Simulation summary

DFT (PBE) gives an oxygen-on-nitrogen substitution (next to 2 Al and 4 Sc) in Al1 N4 Sc2 Y1 (Pmmm, #47) (1 out of 16) (remark: doubtful: it includes the strain energy of another functional's geometry) a substitution energy E_sub of -3.1 eV.
DFT (PBEsol) gives Zn substituting for Si (4-fold site) in CoNiSi4 (R-3m) (1 in 16) a substitution energy E_sub of 0.8 eV.
PET-OMat-S (machine-learned potential) gives a vanadium-on-niobium substitution in Mo1 Nb1 Ru2 (P4/mmm, #123) (1 out of 8) a substitution energy E_sub of -0.1 eV.
DFT (PBEsol) gives an antimony-on-germanium substitution (site 1 of 2) in Ge2 N8 Si3 Sn1 (Pm, #6) (1 out of 4) (remark: doubtful) a substitution energy E_sub of 3.5 eV.
MACE-MPA-0 (machine-learned potential) predicts that Si substituting for Al in Sc2Al (P63/mmc) (1 in 12) has a substitution energy E_sub of -0.5 eV.
PET-OMat-S (machine-learned potential) predicts that a magnesium-on-mercury substitution in Cd1 Hg2 Te3 (C2, #5) (1 out of 8) has a substitution energy E_sub of -1.2 eV.
DFT (PBE) predicts that Sc substituting for Ta (next to 6 Si, 2 Ta and 4 W) in Ta2WTiSi4 (Pmm2) (1 in 8) has a substitution energy E_sub of -0.1 eV.
DFT (PBEsol) gives a chlorine-on-sulfur substitution in Cu1 S2 (Pa-3, #205) (1 out of 16) a substitution energy E_sub of 0.5 eV.
PET-OMAD-S (machine-learned potential) predicts that In substituting for Si (site 3 of 3) in Ge7Si3 (Cm) (1 in 9) has a substitution energy E_sub of 0.5 eV.
DFT (PBE) gives a germanium-on-arsenic substitution in ordered AlSb0.5As0.5 (P-4m2, #115) (1 out of 8) a substitution energy E_sub of 1.4 eV.
r2SCAN meta-GGA predicts that a tellurium-on-phosphorus substitution in In4 N3 P1 (P-43m, #215) (1 out of 4) (remark: doubtful) has a substitution energy E_sub of 0.8 eV.
DFT (PBEsol) predicts that a tin-on-silicon substitution in zinc-blende Si0.5Ge0.5 (F-43m, #216) (1 out of 16) has a substitution energy E_sub of 0.2 eV.
PBE+D3(BJ) gives a germanium-on-aluminum substitution in ordered AlAs0.5P0.5 (P-4m2, #115) (1 out of 16) (remark: doubtful: it includes the strain energy of another functional's geometry) a substitution energy E_sub of 1.9 eV.
MACE-MPA-0 (machine-learned potential) predicts that a sulfur-on-antimony substitution (site 6 of 6) in Al1 Ga3 In2 Sb6 (P3m1, #156) (1 out of 18) has a substitution energy E_sub of -0.3 eV.
PET-OMat-S (machine-learned potential) gives substitutional palladium in Ag (Fm-3m, #225) (1 out of 27) a substitution energy E_sub of -0.3 eV.
r2SCAN+D3(BJ) gives an arsenic-on-sulfur substitution in alpha-Hg3S2Cl2 (1 out of 8) (remark: doubtful: it includes the strain energy of another functional's geometry) a substitution energy E_sub of 1.6 eV.
PBE+D3 gives In substituting for Hg in CdHgTe2 (P3m1) (1 in 9) (remark: doubtful: it includes the strain energy of another functional's geometry) a substitution energy E_sub of -0.2 eV.
PET-OMat-S (machine-learned potential) predicts that Ta substituting for Zr in Hf2Zr2CN3 (R-3m) (1 in 8) has a substitution energy E_sub of 1.8 eV.
r2SCAN meta-GGA gives an indium-on-sodium substitution in Na1 Sn5 (P-42_1m, #113) (1 out of 4) a substitution energy E_sub of 1.0 eV.
rev-vdW-DF2 predicts that a germanium-on-aluminum substitution in Al1 B3 N4 (Pm, #6) (1 out of 4) has a substitution energy E_sub of 4.1 eV.
DFT (PBEsol) predicts that a gold-on-palladium substitution in Pd1 Pt1 Si1 (C2/m, #12) (1 out of 8) has a substitution energy E_sub of 1.2 eV.
MACE-MPA-0 (machine-learned potential) predicts that I substituting for Cl in H6AlO4Cl (C2/c) (1 in 4) has a substitution energy E_sub of 1.1 eV.
DFT (PBEsol) gives Sb substituting for Pd in Li2CdPd (Fm-3m) (1 in 8) a substitution energy E_sub of -0.2 eV.
DFT (PBEsol) predicts that a bismuth-on-molybdenum substitution in Mo1 N4 Nb2 Ti1 (P-6m2, #187) (1 out of 4) (remark: doubtful: it includes the strain energy of another functional's geometry) has a substitution energy E_sub of 7.0 eV.